{"formula": "Ga3Ag8Ba3", "sg": "No. 2", "case": "calcium-on-barium substitution (Ca_Ba) (17-fold site), 1/6 substitution", "xc": "DFT-HSE06", "density of states within about 0.4 eV of the Fermi level [states/eV per atom]": 0.405}
{"formula": "D019 InTi3", "case": "sodium-on-titanium substitution (Na_Ti), 16.7% Na doping", "xc": "DFT (LDA)", "density of states within about 0.4 eV of the Fermi level [states/eV per atom]": 1.285}
{"formula": "zirconium tritelluride", "case": "neutral tellurium-site vacancy (V_Te) (next to 4 Zr) in a sheet, supercell size: 32 atoms, chemical potential limit: Te-rich", "xc": "DFT-PBEsol", "defect formation energy [eV]": 2.25}
{"formula": "Ni3Si", "sg": "Pm-3m", "case": "(311) surface, 5.2 Å film", "xc": "DFT-HSE06", "work function [eV]": 4.60}
{"formula": "Cu2PdSc4Mg", "sg": "No. 166", "case": "gold-on-palladium substitution (Au_Pd), 1/4 substitution", "xc": "DFT-r2SCAN", "substitution energy [eV]": 0.04}
{"formula": "CdSrCs2Cl6", "sg": "No. 225", "case": "neutral antisite cadmium on the strontium sublattice (Cd_Sr), 40 atoms per supercell", "xc": "DFT-r2SCAN", "mean outward shift of the defect site's first shell of neighbours [Å]": -0.150, "largest shift of a host atom [Å]": 0.150}
{"formula": "In2MgSr3", "sg": "No. 10", "xc": "DFT-PBEsol", "volume [Å³/atom]": 32.9}
{"formula": "AuY2(001) slab", "sg": "No. 62", "case": "slab thickness = 13.3 Å", "xc": "DFT-r2SCAN", "work function [eV]": 2.81}
{"formula": "AcBr2I", "sg": "No. 63", "case": "neutral bromine-site vacancy (V_Br), 24 atoms per supercell", "xc": "r2SCAN+D3(BJ)", "net spin moment of the cell [μB]": 1, "largest spin moment on one atom [μB]": 0.099}
{"formula": "Ni7Ca3Ge2", "sg": "No. 166", "xc": "optB86b-vdW", "remark": "doubtful: it includes the strain energy of another functional's geometry", "energy of formation [eV/atom]": -0.36}
{"formula": "CrLa2O6(001) slab", "sg": "No. 15", "case": "slab thickness = 16.0 Å", "xc": "r2SCAN+rVV10", "electron affinity [eV]": 3.18}
{"formula": "Sn8Ge3Si5", "sg": "No. 6", "case": "bismuth-on-tin substitution (Bi_Sn) (site 7 of 8), 1/16 substitution", "xc": "DFT-r2SCAN", "lattice constant a [Å]": 8.630, "lattice constant b [Å]": 4.280, "lattice constant c [Å]": 12.78, "mean distance from the doped site to its 4 nearest neighbours [Å]": 2.850, "change in volume per atom [%]": 1.013}
{"formula": "Al3Cr", "case": "slab model of the (0001) surface, film thickness ~9 Å", "xc": "PBEsol+DMFT", "largest lasting moment of a d shell in the paramagnet [μB]": 2.497, "largest instantaneous moment of a d shell [μB]": 3.030}
{"formula": "HfBa6O8", "sg": "No. 225", "case": "strontium-on-barium substitution (Sr_Ba), 1/12 substitution", "xc": "DFT-r2SCAN", "substitution energy [eV]": -0.23}
{"formula": "rubidium copper trichloride(100) slab", "sg": "No. 140", "case": "slab thickness = 3.5 Å", "xc": "BEEF-vdW", "remark": "doubtful: it includes the strain energy of another functional's geometry", "surface energy [J/m2]": 0.16}
{"formula": "In2Pt5(010) slab", "sg": "No. 66", "case": "slab thickness = 12.2 Å", "xc": "r2SCAN+SOC", "work function [eV]": 4.84}